{"formula": "Ga3Al5P7As", "sg": "R3m", "case": "-1.5% biaxial strain in the (0001) plane", "xc": "DFT (r2SCAN)", "effective mass of electrons [m0]": 0.34}
{"formula": "NaCaPbNbO6", "sg": "F-43m", "xc": "DFT (r2SCAN)", "effective mass of electrons [m0]": 0.30}
{"formula": "Ga5Al2As5Sb2", "sg": "R3m", "case": "+3% uniaxial strain along [0001]", "xc": "SG4", "mean atomic volume [A^3/atom]": 24.8}
{"formula": "NbP6O12", "sg": "R-3", "xc": "DFT (PBEsol)", "E_form [eV per atom]": -1.82}
{"formula": "RhCu4Al5", "sg": "C2/m", "case": "+1.5% biaxial strain in the (010) plane", "xc": "PET-OMAD-S (machine-learned potential)", "mean atomic volume [A^3/atom]": 14.1}
{"formula": "Nb3C2", "sg": "P4/mbm", "xc": "PET-MAD-S 1.6 (machine-learned potential)", "remark": "without LO-TO splitting", "ω_max(Γ) [1/cm]": 530}
{"formula": "ordered Mo0.5W0.5Si2", "sg": "P4/nmm", "xc": "RPA@r²SCAN", "E_form [eV per atom]": -0.36}
{"formula": "InGa3PSb3", "sg": "P3m1", "xc": "DFT-LDA", "remark": "doubtful: it includes the strain energy of another functional's geometry", "E_form [eV per atom]": -0.08}